DFT results

Calculations on Na5CmO4 (space group Immm) with r2SCAN yield a calculated energy gap of 1.44 eV.
With r²SCAN+rVV10, we obtain for monoclinic VTeI (space group #11) a volume magnetization μ0M of 0.27 T.
Calculations on SbAsP2 (space group R3m) with r²SCAN+rVV10 yield a reflectivity (450 nm) of 53 %, a reflectivity (550 nm) of 55 %, a reflectivity (633 nm) of 50 % and a reflectivity (650 nm) of 49 %.
With r²SCAN+U, we obtain for YFeIrO6 (space group P-31c) an elastic constant C11 of 310 GPa, an elastic constant C12 of 146 GPa, an elastic constant C13 of 121 GPa, an elastic constant C33 of 193 GPa, an elastic constant C44 of 88.8 GPa and an elastic constant C15 of -30.5 GPa.
With r²SCAN+rVV10, we obtain for tetragonal Sn₄AsSe₃ (space group #139) an ε′(633 nm) of 10 and a dielectric loss factor ε″ at 633 nm wavelength of 43.
Calculations on BaPaTaO6 (space group P-31c) with r2SCAN yield a nearest-neighbour bond length d(Ta–O) of 2.00 Å, a nearest-neighbour bond length d(Pa–O) of 2.18 Å and a nearest-neighbour bond length d(Ba–O) of 2.74 Å.
Calculations on triclinic C₂₆H₄₆O₄ (space group #2) with r²SCAN+rVV10 yield an electron effective mass m* of 3.50 mₑ.
Calculations on triclinic C₁₈H₂₈Cl₄N₄O₁₀S₂Zn (space group #2) with r²SCAN+rVV10 yield a heat of formation of -0.42 eV atom⁻¹.
With r2SCAN, we obtain for CoFeTi4S8 (space group P-1) a product of resistivity and electron mean free path along the least favourable axis of 52.7 ×10⁻¹⁶ Ω m² and a degree of transport spin polarisation of -19 %.
Calculations on orthorhombic ordered Cs₀.₆Na₀.₄I (space group #71) with r²SCAN+rVV10 yield an electric field gradient Vzz at Na of 0.43 ×10²¹ V/m², a Na quadrupolar asymmetry parameter ηQ of 0.95, a magnitude of CQ(Na) of 1.09 MHz and a position of the highest-frequency peak in the sodium NQR spectrum of 0.621 MHz.
With r²SCAN+rVV10, we obtain for Cs2LiRhI6 (space group P-3m1) a Cs 5p orbital occupancy per atom of 6.0, an occupied Cs 5p band centre relative to the VBM of -7.63 eV, a Rh 4d orbital occupancy per atom of 8.2, an occupied Rh 4d band centre relative to the VBM of -1.93 eV, an I 5p orbital occupancy per atom of 5.4 and an occupied I 5p band centre relative to the VBM of -1.67 eV.
Calculations on CsAg5F8 (space group C2/m) with r2SCAN yield a mean Cs Bader volume of 33.0 Å^3, a mean Ag Bader volume of 17.3 Å^3 and a mean F Bader volume of 13.8 Å^3.